Calculated properties

With r²SCAN, we obtain for Cs8Zn3BeTi4O16 [Pm] a volume of 19.6 Å³/atom. With r²SCAN+rVV10, we obtain for PbHgS (lead mercury sulfide) [P21/m] a volume of 28.8 Å³/atom. With r²SCANh, we obtain for Na3Ag2AuS3 (sodium silver gold sulfide) [Fddd] a volume of 23.0 Å³/atom. Calculations on Ga8Ge2O15 [C2/m] with r²SCAN yield a volume of 10.8 Å³/atom. With r²SCANh, we obtain for La6Ag3ZnIn3Se16 [R3c] a volume of 27.1 Å³/atom. Calculations on GaZr4N3 (gallium zirconium nitride) [P63/mmc] with r²SCAN yield a volume of 14.1 Å³/atom. With r²SCAN0, we obtain for Rb3Ba2W2O8(AsO4) [P1] a volume of 20.5 Å³/atom. With HSE06+D3, we obtain for Li2SrS2 [Pnma] a volume of 17.9 Å³/atom. With r²SCAN, we obtain for CaCoRhO4 [Pnma] a volume of 10.1 Å³/atom. With HSE, we obtain for BiAs3O6 [P213] a volume of 19.4 Å³/atom. Calculations on intermetallic FePd3 [P63/mmc] with r²SCAN yield a volume of 14.4 Å³/atom. With r²SCAN+U+rVV10, we obtain for Ca2FeTaO6 (calcium iron tantalum oxide) [R3] a volume of 11.8 Å³/atom.